{"compound": "tetragonal perovskite barium metatitanate", "system": "P incorporated on the O sublattice, crystallographic site 1b, atomic coordinates (0.5, 0.5, 0.04)", "method": "r2SCAN with HSE06 band edges", "remark": "further charges may be stable; By its imaginary polar vibration the perfect crystal would distort at 0 K, and these numbers are for the undistorted form", "E(3+/1−) - E_VBM [eV]": 2.47, "E_CBM - E(3+/1−) [eV]": 0.84}
{"compound": "F4In2Mg (010) surface", "space_group": "C2/c", "system": "outermost layer 2 F, subsurface 2 In", "method": "r2SCAN", "F surface-atom displacement along the outward normal, referenced to the slab center [Å]": -0.04}